Simulation summary

[r2SCAN] Cu₂Lu₃MgRh₃ (Amm2), -1.6% equibiaxial strain in (001): computed band gap E_g = 0.00 eV
[LDA] S₂Se₂SnW (P3m1): computed band gap E_g = 0.00 eV